[r²SCAN] SrAgRu2O8 (No. 12): μ_Ag = -0.03 Bohr magnetons, μ_Ru = 0.60 Bohr magnetons